Calculated properties

optB86b-vdW on r²SCAN geometries gives vacancy-assisted silicon migration in OsAl in Pm-3m (initial Si substitution on the Os sublattice with an Os vacancy, most stable pair places Si on an Al site, chemical-potential bounds set by the pure elements or zero vacancy formation energy, no other compounds considered) (remark: the same calculation in r2SCAN missed its lab check; an upper bound; diffusion in real samples may be far faster) an activation energy of diffusion with equilibrium vacancies, Os-rich of 2.93 eV and an activation energy of diffusion with equilibrium vacancies, Al-rich of 2.19 eV. r²SCAN-D4//ωB97X-D3(BJ) predicts that the gas-phase dissociation Cu(acac)(PMe3) → Cu(PMe3) + acac (acac: acetylacetonato) (remark: not checked against measurements) has a BDE at 0 K of 4.41 eV. HSE06 on r²SCAN geometries predicts that an In atom (neighbours O at 2.09, 2.13, 2.14 and 2.19 Å; H at 1.95 Å; nearest metal In at 3.15 Å; 1.95 Å from the defect) at an O vacancy holding two H (charge +2; as one H on metal and a hydroxyl; the missing O was bonded to 3 In and 1 Zn; nearest metals In at 2.1 Å, In at 2.3 Å, Zn at 2.3 Å, In at 2.6 Å and Ga at 3.3 Å) in amorphous oxide with a metal composition of In:Ga:Zn = 4:1:1 (remark: such values missed their lab check, which had only other elements; a learned potential made the glass) has a C_Q (e²qQ/h) of ¹¹⁵In of 299 MHz and a quadrupolar asymmetry parameter ηQ of 0.44. ωB97M-V//r²SCAN+rVV10 gives the reaction O-H* + O-La(iPrCp)2* → (O)2La(iPrCp)* + iPrCpH (later ligand exchange; following O-H* + La(iPrCp)3 → O-La(iPrCp)2* + iPrCpH; the grafted La is bonded to one O and two OH of the surface) on hydroxylated hexagonal La2O3(0001) at a coverage of 10.0 OH per nm² (1.20 nm² surface cell) (remark: r2SCAN+rVV10 missed its lab check on barriers) a forward activation energy of 1.08 eV, an activation energy of the reverse reaction starting from the adsorbed products of 0.20 eV and an overall activation energy, largest rise from any state to a later one, with desorption included of 2.00 eV. DFT (r2SCAN) gives F on Te's site in zinc-blende CdTe in F-43m (in its lowest form at each charge) (remark: not checked against measurements) a lowest principal value of the defect elastic dipole, q = -1, Fermi energy at the valence-band maximum (expansion positive) of -11.8 eV, an elastic dipole tensor, middle principal component, q = -1, EF at VBM, positive if the defect expands the lattice of -10.0 eV and a largest elastic dipole eigenvalue at charge -1, Fermi energy at the valence-band maximum (positive if the lattice expands) of -6.9 eV. rev-vdW-DF2 gives NH2 adsorbed on Mo(110) precovered with 1.7 acac per nm² (1.75 nm² cell, acac: acetylacetonate) (remark: this method missed its lab check on clean surfaces; the search may have missed a lower arrangement of the layer) a formation energy w.r.t. NH3(g) + H2(g) of -1.22 eV. r²SCAN ΔSCF on r²SCAN+rVV10 geometries predicts that a surface N atom (bonded to 5 Ti, and to C of the adsorbate; 0.1 Å below the adsorbate-free surface's top heavy atom) beside intact adsorbed CF on bare TiN(100) surface (θ = 0.86 nm⁻²) (remark: its lab check passed, but had no case like this; at best metastable, as a reacted form is lower) has a BE(N 1s) relative to the Fermi edge with single-line experimental calibration of 397.98 eV, a N 1s chemical shift referenced to the substrate's own N 1s line of 0.77 eV, a N 1s XPS shift due to initial-state effects, measured from the substrate's own peak of 0.49 eV and a relaxation contribution to the N 1s chemical shift with respect to the substrate peak of 0.28 eV. DLPNO-CCSD(T)/CBS//B3LYP-D4 plus ωB97M-V/SMD solvation gives the aqueous cleavage of the Si-H bond of SiH2(NH2)-H (a cluster model of hydrogen-rich nitride or polysilazane) by OH⁻ (3 further explicit waters, etchant at 1 mol/L, an alternative to the lowest path found, associative path) (remark: this method missed its lab check) an overall free-energy barrier ΔG‡ (25 °C, largest climb from the reactants or any earlier minimum) of 71.3 kJ mol⁻¹. hybrid DFT (HSE06) gives Mg on Si's site next to Sn on Si's site in α-quartz SiO2 in P3221 (charge -1, spin 1/2, about C1 symmetry, nucleus: Sn with 4 O at 1.90 to 1.93 Å, part of the defect, 1.93 Å from the atom with the most spin) (remark: HSE06, which gave the structure, may spread the hole too far) a spin-up minus spin-down electron count in the atom's Voronoi cell of -0.007 electrons, an integrated s spin density inside the atomic PAW sphere of -0.010 electrons, a p-orbital spin population in the atom's PAW sphere of -0.009 electrons, an atomic d spin population ρd (PAW sphere) of 0.010 electrons and a f-orbital spin population in the atom's PAW sphere of 0.004 electrons. rev-vdW-DF2 gives an ordered monolayer of the sulfonic acid C12H26O3S (R-SO3H → RSO3* + H*, R = dodecyl, H* on a surface anion) on bare tetragonal SrTiO3(001), SrO-ended (remark: not checked against measurements; a small difference, which magnifies errors) an incremental reaction energy per added molecule (2.20 → 3.30 nm⁻², negative if exothermic) of -3.6 eV and an incremental reaction energy per added molecule (3.30 → 4.95 nm⁻², negative if exothermic) of -2.8 eV. DFT (r2SCAN) predicts that a sulfur-for-oxygen substitution paired with a magnesium-for-hafnium substitution in monoclinic HfO2 (-2 charge state, on the oxygen site with 3 hafnium neighbors between 2.04 and 2.14 Å) has an average Bader charge of 2 O atoms 2.3 Å from the defect center of -1.31 e, a q_Bader(O) for one atom 2.4 Å from the defect center of -1.36 e, a q_Bader(O) for one atom 2.6 Å from the defect center of -1.31 e, a q_Bader(O) for one atom 2.7 Å from the defect center of -1.39 e, a q_Bader(O) for one atom 3.1 Å from the defect center of -1.38 e and a partial charge q from Bader analysis of one Hf atom 3.1 Å away from the defect center, the lower in signed value of 2 types there of 2.56 e. harmonic transition-state theory on optB88-vdW//rev-vdW-DF2 predicts that the reaction IrCp(CO)2* → Ir(cyclo[CCHCHCHCH])(CO)2* + H* on Ir(211) precovered with 7.7 NH per nm² (surface cell area 1.82 nm²) (remark: the same calculation in rev-vdW-DF2 missed its lab check on clean surfaces' barriers; may be too fast, as any rise to the separated fragments isn't counted) has a log₁₀ of the forward rate constant kf (s⁻¹) at 200 °C of 4.7, a log₁₀ of the forward rate constant kf (s⁻¹) at 300 °C of 6.1, a log₁₀ of the forward rate constant kf (s⁻¹) at 400 °C of 7.2 and a log10 of the reactive sticking coefficient at 300 °C, neglecting site blocking by the layer of 0.0. r²SCAN on r²SCAN+rVV10 geometries gives a Mg atom (bonded to 3 C, and to 3 O of the surface) of intact adsorbed MgCp2 on hydroxylated α-Al2O3(0001), with 15.3 bridging OH per nm² (coverage 0.73 per nm²) (remark: partly dissociated, with a bond stretched by over 18%) a ground-state QTAIM charge of Mg of 1.66 e, a QTAIM charge of Mg in the presence of the core hole, including the hole's charge of 2.07 e and an extra electrons in the adsorbate's Bader volumes with the core hole relative to the ground state (overestimate of charge transfer) of 0.16. rev-vdW-DF2 gives the band of the rock of CH3 bonded to C (mixed with the C-C stretch of CH3 bonded to C; the lower in wavenumber of 2 such; one mode per cell) at the reacting site before the step O-SiH2(NEt2)* + H2O → O-SiH2(OH)* + HNEt2 (earlier: SiH2(NEt2)2 binds at O-H and loses NEt2 as HNEt2) on OH-terminated amorphous InGaZnO4 (6.9 OH nm⁻²) (cell area 1.2 nm²) (remark: such values missed their lab check in r2SCAN+rVV10; one small patch, and a learned potential made the glass) a harmonic frequency ω of 1064 1/cm. rev-vdW-DF2 gives CH on Al/Rh-terminated RhAl(110) in the presence of preadsorbed Al(CH3) (5.9 × 10¹⁴ cm⁻²) (surface cell area 1.01 nm²) (remark: an adsorbed state may be short-lived) a shortest C–Al bond length between adsorbate and surface of 1.91 Å, a shortest C–Rh bond length between adsorbate and surface of 2.15 Å and an internal C-H bond length of the adsorbate of 1.10 Å. LC-ωPBE-D3(BJ)/SMD//B3LYP-D4 predicts that Si–Si bond cleavage by aqueous OH⁻ at the (111)-like SiH-Si corner site of the H-terminated Si10 cage cluster (3 extra explicit H2O, [etchant] = 1 M, associative pathway) (remark: this method missed its lab check; no saddle was found, so a constrained structure stands in for it; in ωB97M-V/SMD it lies below a neighboring minimum, so is no barrier from that side) has a ΔG(separated reactants → TS2) for Si–Si bond cleavage at 25 °C of 46.1 kJ mol⁻¹. hybrid DFT (HSE06) gives a scandium-for-hafnium substitution paired with a lanthanum-for-zirconium substitution in ordered Hf0.5Zr0.5O2 in Pc (polar orthorhombic phase, Hf and Zr in alternate (001) planes, charge -1, spin 1/2, about C1 symmetry, nucleus: Zr with 7 O at 2.03 to 2.28 Å, 2.09 Å from the atom with the most spin) (remark: this charge is never the stable one; the isotropic part is numerically unsure by about 3 MHz; the isotropic part lacks core polarization) a ⁹¹Zr isotropic hyperfine coupling constant of 14.9 MHz. RPBE//rev-vdW-DF2 predicts that the splitting of surface-bound SiH4 into adsorbed SiH3 and one hydrogen adatom on the silicon-terminated (10-12) face of NbSi2 precovered with 5.2 iodine atoms per square nanometer (surface cell area 1.53 nm²) (remark: the layer rearranges into a higher form than its reference, and a lower one may exist; the surface itself rearranges; the reactant is unbound in this method, so this means little) has a forward activation barrier from the adsorbed reactant of 0.23 eV. PBEsol ΔSCF on r²SCAN+rVV10 geometries predicts that a surface Ga atom (bonded to 4 N, and to Al of the adsorbate; 1.2 Å below the adsorbate-free surface's top heavy atom) beside intact adsorbed AlCl3 on bare GaN(10-10) surface (θ = 1.01 nm⁻²) (remark: its lab check passed, but had no case like this; at best metastable, as a reacted form is lower) has a Ga 2p3/2 chemical shift referenced to the substrate's own Ga 2p3/2 line of 0.20 eV. optB88-vdW//rev-vdW-DF2 gives the loss of one H atom from adsorbed BH3 to the Ru(0001) surface, leaving BH2* and H*, at an oxygen precoverage of 11.8 atoms per nm² (surface cell area 1.02 nm²) (remark: the same calculation in rev-vdW-DF2 missed its lab check on clean surfaces' barriers; any barrier to entering the layer is left out) an ETS relative to the gas-phase reactant of -1.07 eV. binary-encounter-Bethe (BEB) theory on Hartree-Fock orbitals with an ωB97M-V threshold predicts that gaseous GaF3(OMe2) (name: (dimethyl ether)trifluorogallium) (remark: this method missed its lab check) has a peak electron-impact total ionization cross section (TICS) of 11.5 Å². PBEsol ΔSCF on HSE06 geometries predicts that a Si atom (bonded to 4 O at 1.62 to 1.66 Å; 2.7 Å from the defect's centre; 4.4 Å into the amorphous SiO2 from the interface) at an O vacancy (charge +2; 6.2 Å into the amorphous SiO2 from the interface) in a stack of m-phase HfO2(001) on an amorphous SiO2 layer (remark: atoms' shifts narrowly missed their lab check; one small model of the interface; includes a wider rearrangement of the stack; atoms move off their sites; the frozen core made Si's shifts 12% too large in test molecules) has a Si 2p CLS, screening part (ref. mean line inside defect-free a-SiO2) of -0.16 eV. PBEsol on r²SCAN+rVV10 geometries gives a free-standing (111) slab of polar orthorhombic (Pca21) Hf0.5Zr0.5O2 with 6 cation layers (polar axis c, Hf and Zr in alternate planes, with 1 × (OH⁻ added on the positive face and H⁺ added on the negative face), doped with 2 Gd for Hf and 1 O vacancy per 45 Å² cell, dopants in the outermost cation layer at the polarization's positive face) (remark: the same calculation in r2SCAN+rVV10 missed its lab check; includes a lasting rearrangement of the host; the doped film is only metastable with the dopants in the middle) an energy change on dopant segregation from the film center (negative if energetically preferred) of -1.065 eV per Gd. HSE06 on r²SCAN geometries predicts that a Ga atom (bonded to 4 O; 3.04 Å from the defect) at an O vacancy holding two H (charge 0; as two H on metals; the missing O was bonded to 2 In and 1 Ga; nearest metals Ga at 1.9 Å, Ga at 2.7 Å, In at 2.9 Å, Ga at 3.2 Å and In at 3.3 Å) in amorphous In-Ga mixed oxide with a molar In-to-Ga ratio of 1:2 (remark: such values missed their lab check; a learned potential made the glass) has a ⁷¹Ga quadrupolar coupling constant C_Q of -15.3 MHz.